{"compound": "TiSiGe (110)", "space_group": "F222", "system": "6.4 Å thick layer", "method": "r2SCAN meta-GGA", "remark": "doubtful: it includes the strain energy of another functional's geometry", "surface energy [J/m2]": 1.54}